When Ti-doped ZnO (P63mc, 6.25% of Zn sites substituted, 2.6×10²¹ cm⁻³) (periodically repeated neutral dopants, lattice constants fixed at the undoped r2SCAN values, no SOC) is calculated with TASK on r²SCAN geometries (remark: not checked against measurements; dopant states pin the Fermi level, so the carrier count is an estimate), the impurity scattering potential for electrons (rms matrix element times cell volume) at q = 0.60 Å⁻¹ and 1.05 eV from the conduction band edge is 32 eV Å³.